the rhombohedral Ti2CN (11-20) surface (R-3m) (7.5 Å film) was studied in PBE (remark: doubtful: it includes the strain energy of another functional's geometry), where its specific surface energy equals 3.2 J/m².